Simulation summary

palladium
functional: PBEsol+SOC
near-Fermi-level density of states (DOS, window half-width ≈ 0.2 eV): 2.183 states/eV per atom
Fermi-surface average of vF: 2.744 10⁵ m/s

CuNi2O3 (space group P-3m1)
functional: DFT-PBEsol
near-Fermi-level density of states (DOS, window half-width ≈ 0.2 eV): 0.472 states/eV per atom
spin polarization P close to the Fermi level: 65.61 %
highest spin moment of any atom: 1.257 Bohr magnetons

ZrNiAuIn (space group P4mm)
functional: DFT (LDA)
near-Fermi-level density of states (DOS, window half-width ≈ 0.2 eV): 0.444 states/eV per atom
Fermi-surface average of vF: 5.386 10⁵ m/s

CrNb2N3 (space group I4/mmm)
functional: DFT-PBE
remark: not the ground state
near-Fermi-level density of states (DOS, window half-width ≈ 0.2 eV): 0.475 states/eV per atom
spin polarization P close to the Fermi level: 23.00 %
highest spin moment of any atom: 2.687 Bohr magnetons

Sc2GaPAs2 (space group P-6m2)
functional: DFT-PBE
near-Fermi-level density of states (DOS, window half-width ≈ 0.2 eV): 0.330 states/eV per atom

TaTiRu2Co2 (space group Imm2), -3% biaxial strain in the (010) plane
functional: rev-vdW-DF2
near-Fermi-level density of states (DOS, window half-width ≈ 0.2 eV): 1.232 states/eV per atom
energy difference ΔE with respect to the unstrained lattice: 32.18 meV per atom
average in-plane normal stress (+ tensile, − compressive): -12.90 GPa

WMo3Ni2Pt2 (space group Pmm2)
functional: DFT-PBEsol
near-Fermi-level density of states (DOS, window half-width ≈ 0.2 eV): 0.803 states/eV per atom

NbSnS2Se2, 2D form
functional: DFT-PBEsol
near-Fermi-level density of states (DOS, window half-width ≈ 0.2 eV): 0.471 states/eV per atom

A15 Mo3Pt (space group Pm-3n), -1.6% uniaxial deformation along [111]
functional: WC
near-Fermi-level density of states (DOS, window half-width ≈ 0.2 eV): 1.000 states/eV per atom

NbRe (space group Cmmm)
functional: DFT-PBE
near-Fermi-level density of states (DOS, window half-width ≈ 0.2 eV): 0.582 states/eV per atom
Fermi-surface average of vF: 6.904 10⁵ m/s

RuPd2NiSi4 (space group Pm), -2.4% uniaxial deformation along [100]
functional: DFT-PBEsol
near-Fermi-level density of states (DOS, window half-width ≈ 0.2 eV): 0.311 states/eV per atom
energy difference ΔE with respect to the unstrained lattice: 4.271 meV per atom
axial stress under uniaxial loading (tensile positive): -4.471 GPa

Pd2GaSb (space group Pmn21)
functional: DFT (LDA)
near-Fermi-level density of states (DOS, window half-width ≈ 0.2 eV): 0.290 states/eV per atom

VAsH (space group P3m1)
functional: PBE+D2
near-Fermi-level density of states (DOS, window half-width ≈ 0.2 eV): 0.568 states/eV per atom

Ni3GaC (space group Pm-3m)
functional: DFT-PBEsol
near-Fermi-level density of states (DOS, window half-width ≈ 0.2 eV): 0.445 states/eV per atom
free-carrier plasma energy averaged over all directions: 3.983 eV
mean ρ0 × λ over crystal directions: 12.10 10⁻¹⁶ Ω m²

Ag5NI2 (space group R-3m)
functional: DFT-PBEsol
near-Fermi-level density of states (DOS, window half-width ≈ 0.2 eV): 0.192 states/eV per atom

Pd5IrGeSi2 (space group Amm2), biaxially strained by +1.5% in the (010) plane
functional: DFT (r2SCAN)
near-Fermi-level density of states (DOS, window half-width ≈ 0.2 eV): 0.343 states/eV per atom
energy difference ΔE with respect to the unstrained lattice: 2.708 meV per atom
average in-plane normal stress (+ tensile, − compressive): 2.233 GPa